gas-phase dissociative electron attachment e⁻ + AsHPh → AsPh⁻ + H by ωB97M-V//ωB97X-D3(BJ) (remark: not checked against measurements) -> thermochemical threshold energy at 0 K 1.72 eV
electron-impact ion-pair formation from gas-phase CoOF giving CoO⁺ and F⁻ by CCSD(T)//ωB97X-D3(BJ) (remark: not checked against measurements; some of this molecule's thresholds have a large triples correction) -> thermochemical threshold energy at 0 K 10.41 eV
the gas-phase dissociative ionization e⁻ + InMe2(OCH2CF3) → InMe(OCH2CF3)⁺ + CH3 + 2 e⁻ by r2SCAN-D4//ωB97X-D3(BJ) (remark: not checked against measurements) -> thermochemical threshold energy at 0 K 9.02 eV
the gas-phase dissociative electron attachment e⁻ + CF2 → CF⁻ + F by ωB97M-V//ωB97X-D3(BJ) (remark: not checked against measurements) -> thermochemical threshold energy at 0 K 4.92 eV
dissociative electron attachment to gas-phase In(SiH₃)₂ producing In(SiH₃)⁻ and SiH₃ by ωB97M-V//ωB97X-D3(BJ) (remark: not checked against measurements) -> thermochemical threshold energy at 0 K 0.59 eV
dissociative electron ionisation of an isolated CoF₂(NH₂) molecule into CoF(NH₂)⁺, atomic fluorine and 2 outgoing electrons by PBE0-D3(BJ)//ωB97X-D3(BJ) (remark: not checked against measurements; a ground state's spin is unsure) -> thermochemical threshold energy at 0 K 12.55 eV
dissociative electron attachment to gas-phase AlCl₂(NSi₂H₆) producing AlCl₂⁻ and NSi₂H₆ by B2GP-PLYP-D3(BJ)//ωB97X-D3(BJ) (remark: not checked against measurements) -> thermochemical threshold energy at 0 K 2.62 eV
gas-phase ion-pair formation e⁻ + Te(SiMe3) → Te⁻ + SiMe3⁺ + e⁻ by CCSD(T)//ωB97X-D3(BJ) (remark: not checked against measurements) -> thermochemical threshold energy at 0 K 7.23 eV
dissociative electron capture by gaseous NiCl(NH₂) to give Ni(NH₂)⁻ and atomic chlorine by r2SCAN-D4//ωB97X-D3(BJ) (remark: not checked against measurements; a ground state's spin is unsure) -> thermochemical threshold energy at 0 K 3.60 eV
gas-phase ion-pair formation e⁻ + SbMe2(SMe) → SbMe(SMe)⁺ + CH3⁻ + e⁻ by r2SCAN-D4//ωB97X-D3(BJ) (remark: not checked against measurements) -> thermochemical threshold energy at 0 K 9.32 eV
gas-phase ion-pair formation e⁻ + WO(NMe2)2 → WO(NMe2)⁺ + NMe2⁻ + e⁻ by B2GP-PLYP-D3(BJ)//ωB97X-D3(BJ) (remark: not checked against measurements; a ground state's spin is unsure) -> thermochemical threshold energy at 0 K 10.95 eV
gas-phase dissociative electron attachment e⁻ + GeMe2(CF3) → GeMe(CF3) + CH3⁻ by r2SCAN-D4//ωB97X-D3(BJ) (remark: not checked against measurements) -> thermochemical threshold energy at 0 K 2.19 eV
gas-phase ion-pair formation e⁻ + RuMeCl2 → RuMeCl⁺ + Cl⁻ + e⁻ by CCSD(T)//ωB97X-D3(BJ) (remark: not checked against measurements) -> thermochemical threshold energy at 0 K 8.31 eV
gas-phase dissociative ionization e⁻ + 1-C6H12 → CH2CHCH2CH2CH2 + CH3⁺ + 2 e⁻, parent molecule: 1-hexene by ωB97M-V//ωB97X-D3(BJ) -> thermochemical threshold energy at 0 K 13.52 eV
gas-phase dissociative electron attachment e⁻ + SnH3(OMe) → SnH3 + OCH3⁻ by ωB97M-V//ωB97X-D3(BJ) (remark: not checked against measurements) -> thermochemical threshold energy at 0 K 1.75 eV
gas-phase ion-pair formation e⁻ + RhCp(CO)(NMe3) → Rh(CO)(NMe3)⁺ + Cp⁻ + e⁻ by PBE0-D3(BJ)//ωB97X-D3(BJ) (remark: not checked against measurements; a ground state's spin is unsure) -> thermochemical threshold energy at 0 K 7.72 eV
gas-phase dissociative electron attachment e⁻ + GeH2(NHMe2) → GeH2⁻ + HNMe2 by ωB97M-V//ωB97X-D3(BJ) (remark: not checked against measurements) -> thermochemical threshold energy at 0 K 0.15 eV
dissociative electron capture by gaseous SiHBr₂ to give SiBr₂⁻ and atomic hydrogen by B2GP-PLYP-D3(BJ)//ωB97X-D3(BJ) (remark: not checked against measurements) -> thermochemical threshold energy at 0 K 0.58 eV
gas-phase ion-pair formation e⁻ + PCl2(NEt2) → PCl2⁻ + NEt2⁺ (rearranged) + e⁻ by PBE0-D3(BJ)//ωB97X-D3(BJ) (remark: not checked against measurements) -> thermochemical threshold energy at 0 K 6.63 eV
dissociative electron attachment to gas-phase Rh(CO)(PH₃) producing Rh(PH₃)⁻ and CO by PBE0-D3(BJ)//ωB97X-D3(BJ) (remark: not checked against measurements; a ground state's spin is unsure) -> thermochemical threshold energy at 0 K 1.47 eV
ionizing electron–Pt(PF₃)₄ collision producing Pt(PF₃)₃ + PF₃⁺ + 2e in the gas phase by ωB97M-V//ωB97X-D3(BJ) (remark: not checked against measurements) -> thermochemical threshold energy at 0 K 12.66 eV
dissociative electron capture by gaseous CHFClBr to give CHFCl⁻ and atomic bromine by B2GP-PLYP-D3(BJ)//ωB97X-D3(BJ) (remark: not checked against measurements) -> thermochemical threshold energy at 0 K 1.62 eV
ScCl₂ + H⁻ channel of DEA to gaseous ScHCl₂ by r2SCAN-D4//ωB97X-D3(BJ) (remark: not checked against measurements) -> thermochemical threshold energy at 0 K 2.30 eV
TeH + I⁻ channel of DEA to gaseous TeHI by r2SCAN-D4//ωB97X-D3(BJ) (remark: not checked against measurements) -> thermochemical threshold energy at 0 K -1.42 eV